Simulation summary

N-for-O substitution in amorphous Ga-Zn oxide with 1 Ga to every 2 Zn, at an O site originally bonded to Ga at 1.89 Å, Ga at 1.95 Å, Zn at 2.09 Å, Zn at 2.15 Å
functional: DD-PBE0
remark: a learned potential made the glass; not checked against measurements, and a related check on crystals missed; a single hole may be bound too weakly; one site in one model; may include the glass's own relaxation
effective correlation energy U: -0.53 eV

initially bare Mo(211), after adsorbing 1.0 Br per nm², 0.97 nm² cell
functional: rev-vdW-DF2//r2SCAN+rVV10
remark: r2SCAN+rVV10 missed its lab check on level shifts; r2SCAN+rVV10's magnetism here may be an artefact
work function: 4.49 eV
change in work function from the unmodified surface: 0.14 eV

C (space group Fd-3m), Al on C's site next to B on C's site, charge -1, spin 1/2, about C3v symmetry, nucleus: C with 4 C at 1.52 to 1.55 Å, 2.28 Å from the atom with the most spin, mean of 3 alike
functional: hybrid DFT (HSE06)
principal ¹³C hyperfine value (smallest in size): 34.5 MHz
principal ¹³C hyperfine value (middle in size): 34.6 MHz
principal ¹³C hyperfine value (largest in size): 48.6 MHz
core-polarization part of the isotropic ¹³C hyperfine coupling: -3.87 MHz

third transition state in the aqueous cleavage of the Si-H bond of Si(SiH3)3-H (a cluster model of silicon) by OH⁻, 2 further explicit waters, etchant at 1 mol/L, associative path; at this point: H transfer
functional: ωB97M-V/SMD//B3LYP-D4
intrinsic atomic orbital charge on the central Si: 0.55 e
intrinsic atomic orbital charge on the leaving H: -0.42 e